Computed values

cubic TaPtIn in No. 216 was studied in r2SCAN, where its static permittivity equals 25.9.

Within r2SCAN, tetragonal cerium(IV) germanate (CeGeO₄) in No. 141 is found to have a static permittivity of 22.9.

Within r2SCAN, Ba2LuSbO6 in Fm-3m is found to have a static permittivity of 20.3.

tetragonal CaInAlS₄ in No. 82 was studied in r2SCAN, where its static permittivity equals 12.3.

monoclinic Pr₂ScRhO₆ in No. 14 was studied in PBEsol, where its static permittivity equals 20.1.

Within PBEsol, cubic ordered LiBa₀.₇₅Sr₀.₂₅F₃ in No. 229 is found to have a static permittivity of 20.9.

K2Mg(CO3)2 in R-3m was studied in r2SCAN, where its static permittivity equals 6.3.

tetragonal potassium tetraperoxoniobate (K₃Nb(O₂)₄) in No. 121 was studied in r2SCAN, where its static permittivity equals 10.4.

Within r2SCAN, rhombohedral ordered Na₀.₆₂₅Li₀.₃₇₅NbO₃ in No. 146 is found to have a static permittivity of 36.3.

Within r2SCAN, HfZrO4 in P21 is found to have a static permittivity of 23.6. In the lab, Hf0.5Zr0.5O2 (alloy) shows a static permittivity of 61 (10 nm film, 1 kHz, zero bias, oxygen-deficient (0.1 s ozone dose), mixed orthorhombic/tetragonal, small-signal capacitance).

Within r²SCAN+D4, Li2IBr in P4mm is found to have a static permittivity of 5.6.

cubic double perovskite barium zinc tungstate was studied in HSE06, where its static permittivity equals 36.5. Measurements on it find a static permittivity of 29.1 (ceramic, at 6.8 GHz, sintered at 1330 C).